Computed values

a freestanding (011)-oriented monoclinic HfO₂ (P21/c) thin film with a thickness of 8 cation layers (in-plane lattice relaxed, with areas as cut, bare) was studied in one-shot HSE06 on r2SCAN+rVV10 orbitals and geometries (remark: not checked against measurements; the k-mesh can miss a band edge), where its E_vac − E_VBM averaged over both surfaces equals 7.16 eV, its mean of the top- and bottom-surface EAs equals 1.62 eV and its calculated E_gap (counting any surface states) equals 5.5 eV.
Within r2SCAN+rVV10, a free-standing (011) film of 8 cation layers cut from polar orthorhombic (Pca21) ZrO2 (polar axis c, at -3% biaxial strain, with 1 × (OH⁻ added on the positive face and H⁺ added on the negative face) per 36 Å² cell) (remark: the same calculation in HSE06 missed its lab check; it may have no barrier to the lower form; sensitive to the arrangement of H; only metastable; the k-mesh can miss a band edge) is found to have a bulk-referenced IP on the positive side of the polarization of 7.26 eV and an ionization energy from the bulk VBM at the negative polar surface of 6.23 eV.
Within r2SCAN+rVV10, a freestanding (010)-oriented monoclinic Hf₀.₅Zr₀.₅O₂ (P21/c) thin film with a thickness of 6 cation layers (Hf and Zr in alternate planes, 1×2 cell, bare) (remark: the same calculation in HSE06 missed its lab check; the k-mesh can miss a band edge) is found to have an ionisation energy I from bulk E_v (mean of top and bottom faces) of 8.17 eV.